Within DFT (r2SCAN), PbAuCa2 [No. 123] is found to have a Drude plasma frequency calculated with r2SCAN of 5.98 eV, an electrical resistivity of a square nanowire 8 nm wide at room temperature (r2SCAN) of 16.5 micro-ohm cm, an electrical resistivity due to phonon scattering at 77 K, calculated with Ziman's formula and the r2SCAN functional of 3.52 micro-ohm cm, a r2SCAN relative temperature coefficient of the electron-phonon resistivity, d(ln ρ)/dT, at room temperature of 0.34 % per K, a τ_Drude (300 K, r2SCAN) of 8.9 fs and a ratio of the resistivity along the least conductive direction to that along the most conductive of 2.75.

TlPt3As [No. 99] was studied in DFT (r2SCAN), where its Drude plasma frequency calculated with r2SCAN equals 3.22 eV, its electrical resistivity of a square nanowire 8 nm wide at room temperature (r2SCAN) equals 40.2 micro-ohm cm, its electrical resistivity due to phonon scattering at 77 K, calculated with Ziman's formula and the r2SCAN functional equals 3.93 micro-ohm cm, its r2SCAN relative temperature coefficient of the electron-phonon resistivity, d(ln ρ)/dT, at room temperature equals 0.35 % per K, its τ_Drude (300 K, r2SCAN) equals 24.9 fs and its ratio of the resistivity along the least conductive direction to that along the most conductive equals 1.73.